Computed values

DFT (PBEsol) predicts that tetragonal CoNi2P in No. 82 has a maximum atomic magnetic moment μ_max of 1.17 μB, a saturation magnetization of 0.00 T, an absolute DOS spin polarization at EF of 0.00 % and an energy change from FM to the most stable non-FM ordering of -20 meV per magnetic atom.
r2SCAN meta-GGA predicts that orthorhombic MoN5Ti3 in No. 38 has a total magnetic moment per atom of 0.00 μ_B/atom.
r2SCAN meta-GGA gives HfMoRu in Cmcm a crystal density of 12.24 g/cc, a signed distance to the hull of all other phases (positive above) of 231 meV per atom, a cohesive energy per atom of 6.44 eV atom⁻¹ and a N(EF) of 0.71 per eV per atom.
r2SCAN+U predicts that monoclinic CrF4Zn in No. 13 has a total magnetic moment per atom of 0.00 μ_B/atom.
r2SCAN meta-GGA predicts that Re3C in R-3m has a bulk elastic modulus of 391 GPa.
r2SCAN+rVV10 gives CrZr2AsSe4 in R-3m (remark: the magnetic order is undecided) a total magnetic moment per atom of 0.00 μ_B/atom.
r2SCAN+rVV10 predicts that orthorhombic Co3NbP2 in No. 31 has a volume per atom of 11.6 Å^3/atom.
r2SCAN meta-GGA predicts that the (01-11) surface of Co2AlSi2 in P3m1 (no spin) has a surface energy σ of 1.85 J m⁻².